DFT results

In4Al3Sb7 [Cm], neutral indium vacancy (site 1 of 4), pure-element reservoirs, 42-atom supercell
functional: SCAN+rVV10
remark: doubtful: it includes the strain energy of another functional's geometry
energy of formation: 2.43 eV

YSc7N8 [Fm-3m], neutral scandium vacancy (site 1 of 2), 32 atoms/cell
functional: DFT (r2SCAN)
remark: doubtful: the moment doesn't fit the electron count, so bands are partly filled on this k-mesh
total magnetization of the cell: 1.891 μB
largest on-site spin moment: 0.298 μB